1. monoclinic tin selenide (Sn₂Se₃) (C2/m): rVV10 average volume per atom 27.2 A^3/atom